At the HSE06 level, Ti on Hf's site in HfZrO4 (space group Pc) (polar orthorhombic phase, Hf and Zr in alternate (001) planes, charge +2, spin 1, about C1 symmetry, nucleus: Zr with 7 O at 2.10 to 2.23 Å, 2.19 Å from the atom with the most spin) (remark: hardly checked against measurements for such a metal; a lower, rearranged state exists; the isotropic part lacks core polarization) shows an anisotropic component (A∥ − A_iso)/2 of the ⁹¹Zr hyperfine tensor of 0.27 MHz.
At the PBEsol on HSE06 geometries level, a Zr-site vacancy (VZr) in baddeleyite (zirconia) (charge -1, spin 1/2, about C1 symmetry, nucleus: Zr with 7 O at 1.92 to 2.75 Å, 2.75 Å from the atom with the most spin) (remark: the state is in doubt; the isotropic part lacks core polarization) shows an anisotropic component (A∥ − A_iso)/2 of the ⁹¹Zr hyperfine tensor of 0.12 MHz.